Calculated properties

| Crystal | System | Theory | Remark | net areal density of Rh atoms added per cycle at 400 °C [atoms/nm²] |
|---|---|---|---|---|
| thermal ALD of Rh on Rh(211) from [RhCl(PF3)2]2, then HCOOH | doses: 10 Pa for 2 s then 100 Pa for 10 s, with 5 s purges | a mean-field microkinetic model on rev-vdW-DF2 (worse than guessing on published processes) | this model missed its lab check; every site acts as a step edge in the model; unlimited, CVD-like growth from an endless supply of gas, with solid Rh2P favoured | 17 |